First-principles data

We ran optPBE-vdW on N_i^{0} in AgSn2TeSe3 in R-3m (supercell of 28 atoms) and found that its average DOS within approximately ±0.4 eV of the Fermi level is 0.297 states/eV per atom.
We ran MS0 on Nb3C in Pmmn and found that its average DOS within approximately ±0.4 eV of the Fermi level is 0.526 states/eV per atom.
We ran MN12-SX on a neutral Hf vacancy in YHfSb in P4/nmm (24-atom cell) and found that its average DOS within approximately ±0.4 eV of the Fermi level is 0.581 states/eV per atom.
We ran DFT-HSE06 on a neutral Ta-on-W antisite in Ta2WTiC4 in Cmmm (32-atom cell) and found that its average DOS within approximately ±0.4 eV of the Fermi level is 0.256 states/eV per atom.
When Te_B in Ni2B in I4/mcm (1/8 substitution) is calculated with MS-B86bl, the average DOS within approximately ±0.4 eV of the Fermi level is 0.598 states/eV per atom.
When Y_Zr in Zr2Pd9Cu in P4/mmm (1/4 substitution) is calculated with DFT-PBEsol, the average DOS within approximately ±0.4 eV of the Fermi level is 0.709 states/eV per atom.
We ran DFT-PBEsol on C_i^{0} in Y2ScZn in P4mm (supercell of 32 atoms) and found that its average DOS within approximately ±0.4 eV of the Fermi level is 1.195 states/eV per atom.
When Sc10SbAs7Se2 in Pm is calculated with DFT-HSE06, the average DOS within approximately ±0.4 eV of the Fermi level is 0.208 states/eV per atom and the Sc5Sb4Se–Sc5As4Se mixing energy (I4/m endmembers as reference) is 13.48 meV/atom.